transition-state theory on HSE06-D3(BJ)//r²SCAN+rVV10 run on methylated amorphous SiO2 (a model of SiOCH), with 2.8 Si-CH3 and 1.4 OH per nm², carrying the product of C-H* + RuO4 → C-(RuO4·H)*, H2 adsorbed, surface cell area 1.45 nm², p = 10 Pa (remark: not checked against measurements; one patch of a glass that a learned potential made; the slab may have a lower form) finished: log10 of the equilibrium site occupancy (fraction of sites) by the intact molecule at 250 °C, neglecting reactions = -8.0
rev-vdW-DF2 run on NH2/W(110) finished: d(N_ads–W_surf), shortest = 2.17 Å, adsorbate N–H bond length = 1.02 Å
rev-vdW-DF2 run on Ni(CO)4 adsorbed on (110)-oriented, Al/Ni-terminated NiAl after prior adsorption of 5.3 CH3 per nm², surface cell area 0.94 nm² (remark: the layer rearranges into a lower form than its reference) finished: net adsorbate charge (Bader partitioning of the electron density) = -0.05 e, adsorption-induced work function change = -0.07 eV, highest harmonic vibrational frequency of the adsorbate = 2097 cm-1
PBEsol on r²SCAN+rVV10 geometries run on shorted SrIrO3(001)/PbZr0.5Ti0.5O3(001)/SrIrO3(001) MFM stack (tetragonal P4mm ferroelectric, SrO electrode termination), 17 cation planes thick, ending in (Zr,Ti)O2, ordered alloy, cubic perovskite SrIrO3 strained to fit the film, abrupt single-domain model (remark: not checked against measurements; sensitive to spin; a band edge is near the Fermi level in r2SCAN+rVV10, so carriers may spill into the film) finished: out-of-plane E-field in the film (negative if depolarizing) = -5.7 MV/cm
optB88-vdW//rev-vdW-DF2 run on AlHCl(a) → AlH(a) + Cl(a) on Al3Sc(111)-Al/Sc (remark: this method puts whole depositions too far uphill) finished: ΔE of reaction with adsorbates at infinite separation = 0.06 eV
r²SCAN+rVV10 run on bare Mo(110), reaction RuCp2 → C10H9Ru* + H* (by C-H scission; RuCp2 = bis(cyclopentadienyl)ruthenium), 1.12 nm² cell (remark: crowded by its periodic images) finished: partial charge of the reacting Mo atom at the transition state from Bader analysis = 0.22 e, partial charge of the reacting C atom at the transition state from Bader analysis = -0.37 e, partial charge of the reacting H atom at the transition state from Bader analysis = -0.14 e
HSE run on tetragonal (P42/nmc) HfO2 with La on 12.5% of the cation sites and compensating vacancies on 3.12% of the O sites, with the dopants clustered on neighbouring sites, fully relaxed Hf28La4O62 supercell (remark: the same calculation in r2SCAN+rVV10 missed its lab check; the tetragonal cell is distorted, and is tetragonal only on average) finished: ⟨ε^S⟩, static relative permittivity = 27.8, lowest eigenvalue of the clamped static dielectric tensor = 22.4, intermediate principal component of the static permittivity tensor (clamped) = 27.6, largest eigenvalue of the static dielectric tensor at fixed strain = 33.3
PBEsol ΔSCF on r²SCAN+rVV10 geometries run on bare CoSi2(111), ending in a Si-Co-Si trilayer, C atom (bonded to 3 H and C) of intact adsorbed acetic acid, coverage 0.91 per nm² (remark: not checked against measurements; at best metastable, as a reacted form is lower; the hole is probably overscreened in this small cell; a charge-transfer final state, so the main line may lie higher) finished: work-function-corrected C 1s BE shift (adsorbate-free surface Φ added) relative to C bonded to 3 H and C in gas-phase AcOH = -0.26 eV